Relaxed structures from a DFT study of N on S's site at the S core of the 30° Shockley partial in ZnS (F-43m)

They can include metastable forms and reference structures, such as a clean host or a free molecule. Learned potentials proposed many of the starting structures, and made any amorphous part.

The defect in the dipole's cell (NS287Zn288, charge +2, net moment 1 μB), relaxed in r2SCAN:
576
Lattice="20.4859 -18.6917 0.9476 19.2474 18.6917 -1.1336 0 0 15.2456" pbc="T T T"
Zn 12.671 9.681 -0.462
Zn 25.901 9.769 -0.533
S 12.695 12.035 -0.462
S 25.91 12.088 -0.493
S 21.546 5.832 -0.365
Zn 17.079 6.551 -0.363
Zn 23.727 6.638 -0.427
S 17.087 8.897 -0.399
S 23.714 8.961 -0.447
Zn 19.288 9.695 -0.397
S 19.313 12.034 -0.381
Zn 14.914 12.799 -0.391
Zn 21.512 12.834 -0.412
S 21.56 15.169 -0.352
Zn 21.605 3.505 -0.278
Zn 17.187 15.937 -0.308
S 24.019 -0.401 -0.07
Zn 19.612 0.384 -0.092
Zn 26.15 0.442 -0.105
S 22.007 -3.502 0.102
Zn 17.575 -2.742 0.106
Zn 24.202 -2.739 0.117
S 15.401 -3.535 0.177
S 28.754 -3.442 0.219
Zn 15.455 -5.855 0.257
Zn 28.74 -5.827 0.306
S 13.266 -6.648 0.356
Zn 12.665 0.236 0.354
Zn 30.995 -2.775 0.538
Zn 8.865 -5.825 0.55
S 8.873 -3.506 0.641
S 35.45 -3.545 0.623
Zn 11.013 -2.535 0.635
Zn 4.511 -2.716 0.72
S 4.628 -0.38 0.802
S 31.185 -0.397 0.807
S 37.791 -0.413 0.75
Zn 35.619 0.383 0.799
Zn 9.227 0.265 0.862
Zn 2.447 0.41 0.881
S 35.755 2.713 0.98
Zn 4.839 3.52 1.06
Zn 31.471 3.606 1.111
S 9.329 2.639 1.154
S 31.444 5.904 1.18
Zn 7.117 6.605 1.221
N 10.992 -0.598 1.296
Zn 29.257 0.631 1.315
S 29.255 2.876 1.345
Zn 11.545 3.42 1.45
S 11.556 5.769 1.41
Zn 27.013 6.685 1.352
S 27.004 8.992 1.363
Zn 24.797 12.846 1.419
S 18.23 5.816 1.549
S 24.845 5.858 1.477
Zn 13.77 6.547 1.491
Zn 20.424 6.603 1.538
S 13.776 8.898 1.451
S 20.406 8.933 1.508
Zn 15.985 9.68 1.502
Zn 22.599 9.727 1.464
S 16.011 12.025 1.514
S 22.604 12.055 1.488
Zn 18.219 12.815 1.528
S 16.107 2.696 1.607
S 22.725 2.717 1.637
Zn 18.298 3.488 1.632
Zn 24.878 3.542 1.555
S 18.273 15.155 1.59
Zn 20.482 15.961 1.565
S 20.714 -0.399 1.842
S 27.326 -0.381 1.828
Zn 16.389 0.389 1.823
Zn 22.885 0.393 1.819
S 14.27 -0.479 1.907
S 23.102 -15.949 2.008
S 18.686 -3.508 2.026
S 25.359 -3.485 2.042
Zn 20.874 -2.73 1.995
Zn 18.716 -15.176 2.053
S 18.767 -12.844 2.127
S 25.38 -12.833 2.097
Zn 20.973 -12.055 2.094
S 20.99 -9.719 2.122
Zn 23.194 -8.943 2.121
S 23.188 -6.6 2.094
Zn 18.75 -5.839 2.103
Zn 25.393 -5.84 2.127
Zn 14.346 -2.794 2.112
Zn 27.569 -2.75 2.088
Zn 14.408 -12.031 2.214
S 27.624 -9.733 2.181
Zn 16.586 -8.944 2.175
S 16.555 -6.618 2.17
S 29.852 -6.61 2.23
S 14.383 -9.715 2.259
Zn 29.838 -8.977 2.277
Zn 12.17 -5.965 2.286
S 12.213 -3.673 2.264
Zn 9.96 -8.949 2.388
S 9.951 -6.637 2.435
Zn 32.078 -5.882 2.387
S 32.117 -3.52 2.447
Zn 34.359 -2.77 2.531
Zn 7.734 -2.74 2.53
S 5.555 -3.523 2.623
S 7.774 -0.412 2.594
S 34.494 -0.421 2.694
Zn 5.648 0.438 2.736
Zn 32.361 0.43 2.735
Zn 38.906 0.39 2.662
S 1.359 -0.391 2.794
Zn 34.702 3.526 2.895
S 32.486 2.74 3
S 5.937 2.751 2.974
Zn 8.193 3.467 3.025
S 11.056 -0.564 3.087
S 8.222 5.811 3.133
Zn 30.346 6.679 3.102
S 28.138 5.929 3.247
Zn 28.116 3.641 3.264
Zn 10.444 6.56 3.298
S 10.457 8.92 3.251
Zn 12.672 9.68 3.349
Zn 25.898 9.763 3.28
S 12.695 12.035 3.349
S 25.902 12.082 3.314
S 12.775 2.662 3.39
S 14.907 5.803 3.412
S 21.545 5.832 3.447
Zn 23.726 6.636 3.386
S 17.099 8.92 3.413
S 23.711 8.959 3.365
Zn 19.3 9.707 3.415
S 19.316 12.043 3.431
Zn 14.914 12.799 3.419
Zn 21.515 12.839 3.401
S 26.003 2.748 3.466
Zn 14.972 3.468 3.492
Zn 21.604 3.505 3.535
Zn 17.111 6.583 3.45
S 21.557 15.173 3.465
Zn 17.186 15.938 3.502
S 19.425 2.711 3.556
S 24.018 -0.4 3.739
Zn 13.116 0.358 3.712
Zn 19.602 0.386 3.743
Zn 26.15 0.442 3.705
S 17.425 -0.402 3.78
Zn 22.007 -15.168 3.919
S 22.006 -3.5 3.912
Zn 17.586 -2.729 3.933
Zn 24.201 -2.738 3.929
S 19.795 -15.966 3.951
S 22.067 -12.832 3.995
Zn 17.684 -12.055 4.04
Zn 24.279 -12.055 4.004
S 24.306 -9.711 4.03
Zn 19.885 -8.945 4.029
S 19.864 -6.611 4.01
S 26.527 -6.589 4.044
Zn 22.062 -5.839 3.994
S 15.411 -3.528 4.044
S 28.754 -3.442 4.032
Zn 11.055 -2.799 4.045
S 15.478 -12.843 4.107
S 17.683 -9.726 4.075
Zn 26.517 -8.947 4.077
Zn 15.453 -5.854 4.087
Zn 28.74 -5.827 4.118
Zn 13.286 -8.953 4.187
S 13.262 -6.637 4.217
S 11.077 -9.704 4.282
Zn 8.854 -5.842 4.347
S 8.864 -3.516 4.393
S 35.45 -3.545 4.434
Zn 30.995 -2.774 4.351
Zn 8.999 0.399 4.361
Zn 4.506 -2.715 4.546
S 31.185 -0.396 4.62
S 37.791 -0.411 4.559
Zn 35.619 0.387 4.609
S 4.624 -0.38 4.657
Zn 2.444 0.41 4.72
S 35.754 2.717 4.792
S 9.356 2.651 4.928
Zn 4.833 3.524 4.882
Zn 31.47 3.604 4.923
S 31.444 5.901 4.992
Zn 7.114 6.611 5.029
Zn 29.255 0.628 5.128
S 29.253 2.874 5.157
Zn 11.601 3.394 5.248
S 11.563 5.755 5.217
Zn 27.017 6.691 5.163
S 27.012 8.999 5.175
Zn 24.811 12.867 5.23
S 24.849 5.86 5.288
Zn 13.772 6.553 5.306
S 13.777 8.903 5.264
S 20.41 8.937 5.32
Zn 15.986 9.684 5.315
Zn 22.603 9.736 5.276
S 16.01 12.029 5.326
S 22.616 12.066 5.298
Zn 18.219 12.816 5.341
S 16.099 2.699 5.426
S 22.728 2.719 5.449
Zn 24.881 3.544 5.367
S 18.233 5.814 5.363
Zn 20.426 6.605 5.352
S 18.269 15.155 5.403
Zn 20.476 15.958 5.38
Zn 18.297 3.481 5.451
S 27.322 -0.381 5.64
Zn 16.255 0.375 5.65
Zn 22.894 0.396 5.631
S 14.039 -0.404 5.723
S 20.727 -0.401 5.654
S 23.099 -15.948 5.822
S 18.693 -3.509 5.845
Zn 20.88 -2.732 5.811
Zn 18.716 -15.173 5.864
S 18.766 -12.841 5.94
S 25.379 -12.83 5.912
Zn 20.972 -12.053 5.906
S 20.988 -9.716 5.935
Zn 23.193 -8.942 5.932
S 23.186 -6.599 5.907
Zn 18.754 -5.84 5.917
Zn 25.391 -5.84 5.939
S 25.356 -3.485 5.855
Zn 14.258 -2.734 5.911
Zn 27.567 -2.75 5.9
Zn 14.411 -12.042 6.027
S 27.625 -9.729 5.989
Zn 16.591 -8.946 5.99
S 16.561 -6.622 5.988
S 29.854 -6.608 6.041
S 14.392 -9.728 6.075
Zn 29.84 -8.975 6.09
Zn 12.131 -5.805 6.098
S 12.055 -3.459 6.064
Zn 9.969 -8.928 6.198
S 9.948 -6.61 6.243
Zn 32.081 -5.881 6.198
S 32.12 -3.519 6.258
Zn 34.362 -2.769 6.343
Zn 7.817 -2.714 6.334
S 5.611 -3.495 6.427
S 8.016 -0.38 6.381
S 34.498 -0.42 6.506
Zn 5.8 0.401 6.532
Zn 32.365 0.431 6.548
Zn 38.894 0.393 6.476
S 1.34 -0.395 6.611
Zn 34.703 3.531 6.711
S 5.962 2.734 6.773
S 32.488 2.743 6.813
Zn 8.201 3.471 6.826
S 8.228 5.818 6.932
Zn 30.345 6.682 6.911
Zn 28.114 3.641 7.076
S 28.138 5.929 7.058
Zn 10.451 6.558 7.106
S 10.46 8.919 7.06
Zn 25.894 9.755 7.09
S 25.89 12.072 7.127
S 12.745 2.657 7.223
S 14.902 5.797 7.226
Zn 23.726 6.633 7.197
S 17.098 8.919 7.224
S 23.708 8.955 7.176
Zn 12.673 9.685 7.162
Zn 19.3 9.708 7.226
S 12.697 12.039 7.161
S 19.318 12.045 7.242
Zn 14.916 12.802 7.233
Zn 21.518 12.842 7.211
S 26.001 2.748 7.279
Zn 14.955 3.459 7.314
Zn 21.606 3.504 7.347
S 21.546 5.831 7.259
Zn 17.107 6.581 7.261
S 21.569 15.176 7.271
Zn 17.19 15.938 7.318
S 19.428 2.711 7.369
Zn 19.593 0.384 7.535
Zn 26.146 0.442 7.519
S 17.413 -0.401 7.554
S 24.014 -0.4 7.556
Zn 22.004 -15.167 7.732
S 22.003 -3.5 7.731
Zn 17.557 -2.729 7.732
Zn 24.199 -2.738 7.744
Zn 13.013 0.371 7.692
S 19.793 -15.965 7.762
S 22.068 -12.831 7.806
Zn 24.278 -12.05 7.817
S 24.307 -9.708 7.84
Zn 19.884 -8.943 7.845
S 19.861 -6.608 7.829
Zn 22.06 -5.84 7.809
S 15.371 -3.51 7.814
S 28.755 -3.442 7.842
S 15.477 -12.838 7.927
Zn 17.684 -12.052 7.856
S 17.682 -9.722 7.895
Zn 26.52 -8.946 7.888
S 26.529 -6.589 7.854
Zn 15.44 -5.838 7.886
Zn 28.742 -5.827 7.93
Zn 13.28 -8.94 7.976
S 13.247 -6.622 7.98
S 11.075 -9.701 8.09
Zn 11.026 -2.82 8.084
Zn 8.841 -5.863 8.169
S 8.831 -3.547 8.235
S 35.452 -3.543 8.247
Zn 30.996 -2.774 8.161
Zn 4.522 -2.71 8.346
S 11.025 -0.55 8.418
S 4.649 -0.373 8.426
S 31.184 -0.396 8.43
S 37.797 -0.411 8.379
Zn 8.953 0.417 8.405
Zn 35.623 0.384 8.424
Zn 2.462 0.408 8.508
S 35.758 2.714 8.603
Zn 4.841 3.521 8.68
Zn 31.471 3.611 8.734
S 9.3 2.714 8.763
S 31.444 5.909 8.804
Zn 7.12 6.607 8.837
Zn 29.257 0.633 8.937
S 29.255 2.878 8.969
S 11.559 5.761 9.033
Zn 27.013 6.683 8.976
S 27.004 8.989 8.987
Zn 24.801 12.857 9.044
Zn 11.564 3.395 9.081
S 24.844 5.855 9.101
Zn 13.768 6.554 9.12
S 13.778 8.905 9.075
S 20.409 8.937 9.131
Zn 15.987 9.685 9.127
Zn 22.601 9.732 9.088
S 16.015 12.03 9.138
S 22.608 12.06 9.111
S 16.113 2.706 9.238
Zn 24.875 3.539 9.18
S 18.235 5.823 9.174
Zn 20.428 6.607 9.163
Zn 18.224 12.818 9.153
S 18.282 15.159 9.215
Zn 20.494 15.963 9.191
S 22.721 2.715 9.264
Zn 18.302 3.493 9.262
S 27.326 -0.381 9.45
Zn 22.871 0.391 9.443
S 20.696 -0.397 9.469
Zn 16.37 0.385 9.48
S 23.106 -15.949 9.627
Zn 20.858 -2.729 9.62
S 14.225 -0.417 9.569
Zn 18.72 -15.177 9.678
S 18.77 -12.845 9.75
S 25.384 -12.832 9.717
Zn 20.976 -12.056 9.718
S 20.993 -9.72 9.744
Zn 23.197 -8.945 9.745
S 23.19 -6.602 9.717
Zn 18.737 -5.83 9.729
Zn 25.394 -5.841 9.75
S 18.664 -3.497 9.653
S 25.36 -3.487 9.664
Zn 14.29 -2.742 9.743
Zn 27.569 -2.749 9.71
Zn 14.404 -12.014 9.84
S 27.627 -9.731 9.8
Zn 16.578 -8.928 9.801
S 16.538 -6.6 9.8
S 14.373 -9.695 9.889
Zn 29.842 -8.979 9.902
S 29.855 -6.611 9.853
Zn 12.167 -5.929 9.931
S 12.156 -3.634 9.934
Zn 9.96 -8.947 10.011
Zn 32.08 -5.882 10.011
S 9.948 -6.637 10.056
S 32.118 -3.519 10.07
S 5.58 -3.509 10.243
Zn 34.36 -2.77 10.155
Zn 7.773 -2.715 10.158
S 7.819 -0.383 10.271
S 34.494 -0.421 10.316
Zn 38.922 0.388 10.288
S 1.379 -0.389 10.425
Zn 5.676 0.426 10.376
Zn 32.362 0.431 10.357
Zn 34.702 3.528 10.516
S 32.487 2.742 10.622
S 5.93 2.751 10.595
Zn 8.17 3.492 10.661
Zn 30.346 6.687 10.727
S 8.218 5.833 10.757
Zn 28.115 3.643 10.887
S 28.139 5.931 10.871
Zn 10.449 6.554 10.924
S 10.459 8.917 10.875
Zn 25.894 9.756 10.903
S 25.892 12.073 10.938
S 12.757 2.662 11.032
S 14.903 5.803 11.036
Zn 23.723 6.632 11.01
S 17.099 8.92 11.036
S 23.707 8.954 10.989
Zn 12.673 9.68 10.976
Zn 19.3 9.708 11.039
S 12.697 12.035 10.973
Zn 14.916 12.799 11.044
Zn 21.52 12.842 11.026
S 26.003 2.748 11.089
Zn 14.953 3.466 11.117
S 21.542 5.829 11.073
Zn 17.107 6.582 11.074
S 19.32 12.045 11.055
S 21.574 15.176 11.09
Zn 17.189 15.937 11.125
S 19.419 2.709 11.187
Zn 21.598 3.502 11.162
Zn 26.148 0.442 11.326
S 11.014 -0.56 11.382
S 17.399 -0.394 11.438
S 24.017 -0.401 11.358
Zn 19.581 0.383 11.376
Zn 22.015 -15.172 11.544
S 22.004 -3.502 11.53
Zn 24.199 -2.739 11.55
Zn 13.105 0.363 11.465
S 19.802 -15.967 11.574
S 22.073 -12.836 11.618
Zn 24.286 -12.06 11.629
Zn 19.885 -8.945 11.649
S 19.863 -6.611 11.626
Zn 22.061 -5.841 11.614
Zn 17.553 -2.721 11.562
S 15.478 -12.841 11.726
Zn 17.685 -12.054 11.66
S 17.684 -9.725 11.692
S 24.309 -9.715 11.652
Zn 26.521 -8.952 11.701
S 26.529 -6.593 11.666
Zn 15.431 -5.823 11.717
Zn 28.741 -5.828 11.74
S 15.366 -3.496 11.674
S 28.754 -3.442 11.654
Zn 13.277 -8.922 11.82
Zn 11.045 -2.813 11.827
S 11.075 -9.697 11.909
S 13.239 -6.602 11.873
Zn 8.843 -5.861 11.972
S 8.844 -3.546 12.03
Zn 30.995 -2.774 11.973
S 35.452 -3.545 12.057
Zn 9.049 0.39 12.145
Zn 4.529 -2.712 12.172
S 31.184 -0.396 12.241
S 37.794 -0.412 12.179
Zn 35.621 0.386 12.229
S 4.667 -0.377 12.311
Zn 2.477 0.404 12.354
S 35.756 2.716 12.412
Zn 4.84 3.517 12.513
Zn 31.47 3.604 12.545
S 9.309 2.69 12.566
S 31.444 5.901 12.614
Zn 29.255 0.628 12.748
Zn 7.117 6.606 12.666
S 29.254 2.875 12.78
S 11.557 5.741 12.848
Zn 27.018 6.694 12.787
S 27.014 9.003 12.798
Zn 11.56 3.369 12.892
S 24.849 5.861 12.912
Zn 13.763 6.538 12.935
S 13.775 8.892 12.889
S 20.407 8.933 12.943
Zn 15.982 9.677 12.939
Zn 22.6 9.734 12.901
S 22.618 12.064 12.924
Zn 24.815 12.866 12.858
Zn 24.881 3.545 12.99
S 18.222 5.805 12.987
Zn 20.416 6.6 12.976
S 16.01 12.023 12.95
Zn 18.217 12.812 12.964
S 18.27 15.152 13.025
Zn 20.477 15.955 12.999
S 16.072 2.685 13.054
S 22.729 2.718 13.072
Zn 18.272 3.47 13.078
S 20.734 -0.404 13.271
S 27.322 -0.382 13.261
Zn 16.197 0.357 13.326
Zn 22.897 0.396 13.25
S 23.106 -15.951 13.449
Zn 20.878 -2.735 13.428
Zn 18.719 -15.175 13.484
S 25.382 -12.835 13.54
Zn 20.975 -12.055 13.526
S 23.187 -6.601 13.526
Zn 18.754 -5.843 13.534
S 18.694 -3.513 13.454
S 25.357 -3.487 13.474
Zn 27.567 -2.75 13.521
S 13.986 -0.379 13.511
S 18.768 -12.843 13.559
Zn 14.411 -12.043 13.645
S 20.989 -9.719 13.554
S 27.625 -9.732 13.617
Zn 16.592 -8.947 13.606
Zn 23.195 -8.944 13.553
S 16.563 -6.624 13.596
Zn 25.392 -5.842 13.56
Zn 14.231 -2.691 13.565
S 14.394 -9.731 13.689
Zn 29.839 -8.976 13.712
S 29.854 -6.609 13.664
Zn 9.97 -8.919 13.826
Zn 32.08 -5.882 13.821
Zn 12.118 -5.752 13.78
S 12.031 -3.409 13.845
S 9.949 -6.603 13.874
S 32.119 -3.519 13.881
Zn 34.361 -2.769 13.965
Zn 7.835 -2.726 13.976
S 5.622 -3.496 14.06
S 8.082 -0.397 14.123
S 34.497 -0.42 14.125
Zn 38.894 0.393 14.095
S 1.339 -0.397 14.228
Zn 5.857 0.393 14.207
Zn 32.363 0.429 14.169
Zn 34.703 3.526 14.33
S 5.965 2.729 14.41
S 32.487 2.74 14.434
Zn 8.207 3.452 14.492
Zn 30.345 6.68 14.534
S 8.226 5.807 14.573
Zn 28.115 3.641 14.698
S 28.138 5.929 14.681
Zn 10.444 6.559 14.726
S 10.457 8.919 14.684
S 14.875 5.742 14.85
S 12.662 2.538 14.873
S 26.003 2.748 14.901
Zn 14.879 3.38 14.936
S 19.427 2.708 14.988
S 17.444 -0.416 15.173
S 19.794 -15.965 15.385
Zn 22.005 -15.168 15.355
S 22.067 -12.832 15.429
Zn 24.278 -12.052 15.44
S 19.864 -6.612 15.444
Zn 22.063 -5.841 15.428
S 15.479 -12.843 15.543
Zn 17.685 -12.056 15.473
S 17.684 -9.727 15.509
S 24.306 -9.709 15.463
Zn 19.886 -8.946 15.463
Zn 26.518 -8.947 15.513
S 26.527 -6.59 15.477
Zn 13.286 -8.961 15.594
S 11.076 -9.705 15.714
